{"compound": "Zr4PdZn", "space_group": "P4/mmm", "method": "r²SCAN", "remark": "metallic, and in good metals electrons carry most of the heat", "κe at room temperature (Wiedemann–Franz, PBEsol) [W/m-K]": 20, "ratio of bulk to shear moduli (K/G)": 2.40, "longitudinal sound velocity [km/s]": 4.93, "transverse acoustic velocity [km/s]": 2.55, "average sound velocity [km/s]": 2.85, "θD [K]": 312, "minimum phonon thermal conductivity [W/m-K]": 0.75}
{"compound": "Zr3C2As", "space_group": "P6_3/mmc", "method": "r²SCAN", "remark": "metallic, and in good metals electrons carry most of the heat", "Wiedemann–Franz estimate of κe at room temperature [W/m-K]": 26, "ratio of bulk to shear moduli (K/G)": 1.51, "longitudinal sound velocity [km/s]": 7.23, "transverse acoustic velocity [km/s]": 4.28, "average sound velocity [km/s]": 4.74, "θD [K]": 569, "minimum phonon thermal conductivity [W/m-K]": 1.4}
{"compound": "V6CoRu", "space_group": "Pm-3", "method": "r²SCAN", "remark": "metallic, and in good metals electrons carry most of the heat", "Wiedemann–Franz estimate of κe at room temperature [W/m-K]": 25, "ratio of bulk to shear moduli (K/G)": 2.19, "longitudinal sound velocity [km/s]": 7.06, "transverse acoustic velocity [km/s]": 3.76, "average sound velocity [km/s]": 4.20, "θD [K]": 534, "minimum phonon thermal conductivity [W/m-K]": 1.5}
{"compound": "LaMg2As2", "space_group": "P-3m1", "method": "r²SCAN", "remark": "metallic, and in good metals electrons carry most of the heat", "Wiedemann–Franz estimate of κe at room temperature [W/m-K]": 11, "ratio of bulk to shear moduli (K/G)": 1.59, "longitudinal sound velocity [km/s]": 5.11, "transverse acoustic velocity [km/s]": 2.99, "average sound velocity [km/s]": 3.31, "θD [K]": 341, "minimum phonon thermal conductivity [W/m-K]": 0.74}
{"compound": "HfTa2", "space_group": "P63/mmc", "method": "r²SCAN", "remark": "metallic, and in good metals electrons carry most of the heat", "Wiedemann–Franz estimate of κe at room temperature [W/m-K]": 5.6, "ratio of bulk to shear moduli (K/G)": 5.27, "longitudinal sound velocity [km/s]": 3.67, "transverse acoustic velocity [km/s]": 1.43, "average sound velocity [km/s]": 1.62, "θD [K]": 178, "minimum phonon thermal conductivity [W/m-K]": 0.50}
{"compound": "CuAl", "space_group": "Pnma", "method": "r²SCAN", "remark": "metallic, and in good metals electrons carry most of the heat", "Wiedemann–Franz estimate of κe at room temperature [W/m-K]": 120, "ratio of bulk to shear moduli (K/G)": 1.95, "longitudinal sound velocity [km/s]": 6.07, "transverse acoustic velocity [km/s]": 3.35, "average sound velocity [km/s]": 3.73, "θD [K]": 469, "minimum phonon thermal conductivity [W/m-K]": 1.3}
{"compound": "Ti8C5", "space_group": "R-3m", "method": "r²SCAN", "remark": "metallic, and in good metals electrons carry most of the heat", "Wiedemann–Franz estimate of κe at room temperature [W/m-K]": 17, "ratio of bulk to shear moduli (K/G)": 2.28, "longitudinal sound velocity [km/s]": 7.50, "transverse acoustic velocity [km/s]": 3.95, "average sound velocity [km/s]": 4.41, "θD [K]": 569, "minimum phonon thermal conductivity [W/m-K]": 1.6}
{"compound": "Ti4GaC2As", "space_group": "P-6m2", "method": "r²SCAN", "remark": "metallic, and in good metals electrons carry most of the heat", "Wiedemann–Franz estimate of κe at room temperature [W/m-K]": 22, "ratio of bulk to shear moduli (K/G)": 1.72, "longitudinal sound velocity [km/s]": 7.13, "transverse acoustic velocity [km/s]": 4.08, "average sound velocity [km/s]": 4.54, "θD [K]": 568, "minimum phonon thermal conductivity [W/m-K]": 1.5}
{"compound": "TiIr2Cu", "space_group": "P4/mmm", "method": "r²SCAN", "remark": "metallic, and in good metals electrons carry most of the heat", "Wiedemann–Franz estimate of κe at room temperature [W/m-K]": 27, "ratio of bulk to shear moduli (K/G)": 2.28, "longitudinal sound velocity [km/s]": 5.24, "transverse acoustic velocity [km/s]": 2.76, "average sound velocity [km/s]": 3.08, "θD [K]": 383, "minimum phonon thermal conductivity [W/m-K]": 1.0}
{"compound": "NaAuIn2", "space_group": "Cmcm", "method": "r²SCAN", "remark": "metallic, and in good metals electrons carry most of the heat", "Wiedemann–Franz estimate of κe at room temperature [W/m-K]": 40, "ratio of bulk to shear moduli (K/G)": 2.30, "longitudinal sound velocity [km/s]": 3.20, "transverse acoustic velocity [km/s]": 1.68, "average sound velocity [km/s]": 1.88, "θD [K]": 196, "minimum phonon thermal conductivity [W/m-K]": 0.45}
{"compound": "CeCdTl", "space_group": "P63/mmc", "method": "r²SCAN", "remark": "metallic, and in good metals electrons carry most of the heat", "κe at room temperature (Wiedemann–Franz, PBEsol) [W/m-K]": 6.1, "ratio of bulk to shear moduli (K/G)": 1.50, "longitudinal sound velocity [km/s]": 3.28, "transverse acoustic velocity [km/s]": 1.95, "average sound velocity [km/s]": 2.16, "θD [K]": 213, "minimum phonon thermal conductivity [W/m-K]": 0.44}
{"compound": "Hf2V3Rh", "space_group": "R-3m", "method": "r²SCAN", "remark": "metallic, and in good metals electrons carry most of the heat", "Wiedemann–Franz estimate of κe at room temperature [W/m-K]": 30, "ratio of bulk to shear moduli (K/G)": 2.49, "longitudinal sound velocity [km/s]": 5.18, "transverse acoustic velocity [km/s]": 2.65, "average sound velocity [km/s]": 2.97, "θD [K]": 349, "minimum phonon thermal conductivity [W/m-K]": 0.91}
{"compound": "tungsten mononitride", "space_group": "Pm-3m", "method": "r²SCAN", "remark": "metallic, and in good metals electrons carry most of the heat", "Wiedemann–Franz estimate of κe at room temperature [W/m-K]": 38, "ratio of bulk to shear moduli (K/G)": 1.53, "longitudinal sound velocity [km/s]": 7.00, "transverse acoustic velocity [km/s]": 4.14, "average sound velocity [km/s]": 4.59, "θD [K]": 605, "minimum phonon thermal conductivity [W/m-K]": 1.7}
{"compound": "Ta2NbC2", "space_group": "C2/c", "method": "r²SCAN", "remark": "metallic, and in good metals electrons carry most of the heat", "Wiedemann–Franz estimate of κe at room temperature [W/m-K]": 38, "ratio of bulk to shear moduli (K/G)": 1.80, "longitudinal sound velocity [km/s]": 6.02, "transverse acoustic velocity [km/s]": 3.40, "average sound velocity [km/s]": 3.78, "θD [K]": 479, "minimum phonon thermal conductivity [W/m-K]": 1.3}
{"compound": "SrNi2Ge", "space_group": "P6_3/mmc", "method": "r²SCAN", "remark": "metallic, and in good metals electrons carry most of the heat", "Wiedemann–Franz estimate of κe at room temperature [W/m-K]": 64, "ratio of bulk to shear moduli (K/G)": 2.23, "longitudinal sound velocity [km/s]": 4.61, "transverse acoustic velocity [km/s]": 2.44, "average sound velocity [km/s]": 2.73, "θD [K]": 304, "minimum phonon thermal conductivity [W/m-K]": 0.74}
{"compound": "Y3CuZn2", "space_group": "P4/mmm", "method": "r²SCAN", "remark": "metallic, and in good metals electrons carry most of the heat", "Wiedemann–Franz estimate of κe at room temperature [W/m-K]": 14, "ratio of bulk to shear moduli (K/G)": 1.91, "longitudinal sound velocity [km/s]": 4.46, "transverse acoustic velocity [km/s]": 2.48, "average sound velocity [km/s]": 2.76, "θD [K]": 293, "minimum phonon thermal conductivity [W/m-K]": 0.67}
{"compound": "Ta5W3", "space_group": "P4/mmm", "method": "r²SCAN", "remark": "metallic, and in good metals electrons carry most of the heat", "Wiedemann–Franz estimate of κe at room temperature [W/m-K]": 67, "ratio of bulk to shear moduli (K/G)": 3.67, "longitudinal sound velocity [km/s]": 4.29, "transverse acoustic velocity [km/s]": 1.92, "average sound velocity [km/s]": 2.17, "θD [K]": 250, "minimum phonon thermal conductivity [W/m-K]": 0.68}
{"compound": "Ta4Co3", "space_group": "P6/mmm", "method": "r²SCAN", "remark": "metallic, and in good metals electrons carry most of the heat", "Wiedemann–Franz estimate of κe at room temperature [W/m-K]": 20, "ratio of bulk to shear moduli (K/G)": 1.90, "longitudinal sound velocity [km/s]": 5.01, "transverse acoustic velocity [km/s]": 2.79, "average sound velocity [km/s]": 3.11, "θD [K]": 378, "minimum phonon thermal conductivity [W/m-K]": 0.99}
{"compound": "HfTaN", "space_group": "P3m1", "method": "r²SCAN", "remark": "metallic, and in good metals electrons carry most of the heat", "Wiedemann–Franz estimate of κe at room temperature [W/m-K]": 36, "ratio of bulk to shear moduli (K/G)": 1.79, "longitudinal sound velocity [km/s]": 5.43, "transverse acoustic velocity [km/s]": 3.07, "average sound velocity [km/s]": 3.42, "θD [K]": 420, "minimum phonon thermal conductivity [W/m-K]": 1.1}
{"compound": "ScPtZn", "space_group": "Cmcm", "method": "r²SCAN", "remark": "metallic, and in good metals electrons carry most of the heat", "Wiedemann–Franz estimate of κe at room temperature [W/m-K]": 51, "ratio of bulk to shear moduli (K/G)": 2.50, "longitudinal sound velocity [km/s]": 4.55, "transverse acoustic velocity [km/s]": 2.32, "average sound velocity [km/s]": 2.60, "θD [K]": 301, "minimum phonon thermal conductivity [W/m-K]": 0.77}
{"compound": "NbSi", "space_group": "P2_13", "method": "r²SCAN", "remark": "metallic, and in good metals electrons carry most of the heat", "Wiedemann–Franz estimate of κe at room temperature [W/m-K]": 22, "ratio of bulk to shear moduli (K/G)": 2.17, "longitudinal sound velocity [km/s]": 6.85, "transverse acoustic velocity [km/s]": 3.66, "average sound velocity [km/s]": 4.09, "θD [K]": 483, "minimum phonon thermal conductivity [W/m-K]": 1.2}
{"compound": "BaCuSn2", "space_group": "Cmcm", "method": "r²SCAN", "remark": "metallic, and in good metals electrons carry most of the heat", "Wiedemann–Franz estimate of κe at room temperature [W/m-K]": 23, "ratio of bulk to shear moduli (K/G)": 1.70, "longitudinal sound velocity [km/s]": 3.68, "transverse acoustic velocity [km/s]": 2.12, "average sound velocity [km/s]": 2.35, "θD [K]": 232, "minimum phonon thermal conductivity [W/m-K]": 0.48}
{"compound": "Zr4GaN2", "space_group": "Cmcm", "method": "r²SCAN", "remark": "metallic, and in good metals electrons carry most of the heat", "Wiedemann–Franz estimate of κe at room temperature [W/m-K]": 19, "ratio of bulk to shear moduli (K/G)": 1.76, "longitudinal sound velocity [km/s]": 6.64, "transverse acoustic velocity [km/s]": 3.77, "average sound velocity [km/s]": 4.20, "θD [K]": 499, "minimum phonon thermal conductivity [W/m-K]": 1.3}
{"compound": "TaCuGa2", "space_group": "P4/mmm", "method": "r²SCAN", "remark": "metallic, and in good metals electrons carry most of the heat", "Wiedemann–Franz estimate of κe at room temperature [W/m-K]": 89, "ratio of bulk to shear moduli (K/G)": 1.87, "longitudinal sound velocity [km/s]": 5.00, "transverse acoustic velocity [km/s]": 2.79, "average sound velocity [km/s]": 3.11, "θD [K]": 379, "minimum phonon thermal conductivity [W/m-K]": 0.99}
{"compound": "L12 Cu3Al", "method": "r²SCAN", "remark": "metallic, and in good metals electrons carry most of the heat", "Wiedemann–Franz estimate of κe at room temperature [W/m-K]": 180, "longitudinal sound velocity [km/s]": 5.31, "transverse acoustic velocity [km/s]": 2.44, "average sound velocity [km/s]": 2.75, "θD [K]": 357, "minimum phonon thermal conductivity [W/m-K]": 1.1}
{"compound": "Mg2IrAg2", "space_group": "I4/mmm", "method": "r²SCAN", "remark": "metallic, and in good metals electrons carry most of the heat", "Wiedemann–Franz estimate of κe at room temperature [W/m-K]": 120, "ratio of bulk to shear moduli (K/G)": 2.16, "longitudinal sound velocity [km/s]": 4.19, "transverse acoustic velocity [km/s]": 2.24, "average sound velocity [km/s]": 2.50, "θD [K]": 293, "minimum phonon thermal conductivity [W/m-K]": 0.75}
{"compound": "HfTaB4", "space_group": "P6/mmm", "method": "r²SCAN", "remark": "metallic, and in good metals electrons carry most of the heat", "Wiedemann–Franz estimate of κe at room temperature [W/m-K]": 110, "ratio of bulk to shear moduli (K/G)": 1.21, "longitudinal sound velocity [km/s]": 7.14, "transverse acoustic velocity [km/s]": 4.47, "average sound velocity [km/s]": 4.93, "θD [K]": 693, "minimum phonon thermal conductivity [W/m-K]": 2.0}
{"compound": "TiReSi", "space_group": "P-62m", "method": "r²SCAN", "remark": "metallic, and in good metals electrons carry most of the heat", "Wiedemann–Franz estimate of κe at room temperature [W/m-K]": 13, "ratio of bulk to shear moduli (K/G)": 1.66, "longitudinal sound velocity [km/s]": 6.49, "transverse acoustic velocity [km/s]": 3.75, "average sound velocity [km/s]": 4.16, "θD [K]": 511, "minimum phonon thermal conductivity [W/m-K]": 1.3}
{"compound": "IrPt7", "space_group": "Fm-3m", "method": "r²SCAN", "remark": "metallic, and in good metals electrons carry most of the heat", "Wiedemann–Franz estimate of κe at room temperature [W/m-K]": 50, "ratio of bulk to shear moduli (K/G)": 4.05, "longitudinal sound velocity [km/s]": 4.21, "transverse acoustic velocity [km/s]": 1.82, "average sound velocity [km/s]": 2.05, "θD [K]": 247, "minimum phonon thermal conductivity [W/m-K]": 0.71}
{"compound": "Ti3Ge", "space_group": "Cmcm", "method": "r²SCAN", "remark": "metallic, and in good metals electrons carry most of the heat", "Wiedemann–Franz estimate of κe at room temperature [W/m-K]": 13, "ratio of bulk to shear moduli (K/G)": 2.18, "longitudinal sound velocity [km/s]": 6.07, "transverse acoustic velocity [km/s]": 3.23, "average sound velocity [km/s]": 3.61, "θD [K]": 427, "minimum phonon thermal conductivity [W/m-K]": 1.1}
{"compound": "Zr5SiSb3", "space_group": "P63/mcm", "method": "r²SCAN", "remark": "metallic, and in good metals electrons carry most of the heat", "Wiedemann–Franz estimate of κe at room temperature [W/m-K]": 13, "ratio of bulk to shear moduli (K/G)": 1.64, "longitudinal sound velocity [km/s]": 5.44, "transverse acoustic velocity [km/s]": 3.16, "average sound velocity [km/s]": 3.50, "θD [K]": 378, "minimum phonon thermal conductivity [W/m-K]": 0.86}
{"compound": "Cu4Ge", "space_group": "I4/m", "method": "r²SCAN", "remark": "metallic, and in good metals electrons carry most of the heat", "Wiedemann–Franz estimate of κe at room temperature [W/m-K]": 110, "ratio of bulk to shear moduli (K/G)": 2.90, "longitudinal sound velocity [km/s]": 4.92, "transverse acoustic velocity [km/s]": 2.39, "average sound velocity [km/s]": 2.68, "θD [K]": 347, "minimum phonon thermal conductivity [W/m-K]": 1.0}